{"compound": "amorphous Si3N4 film surface with NH2 and NH site densities of 4.3 and 4.3 nm⁻², respectively", "system": "inhibitor layer of pinacolborane (bound by HBpin + H* → BC6H12O2* + H2), 1.16 nm² cell, 0.9 molecules per nm²", "method": "r²SCAN+rVV10", "remark": "one patch of a glass that a learned potential made; the slab has a lower form", "average B-N bond length to the surface [angstrom]": 1.40, "average Bader charge on each molecule's largest adsorbed fragment [e]": 0.74, "μ_cell(inhibited) − μ_cell(uninhibited), positive for the positive end outward [e Å]": 0.11}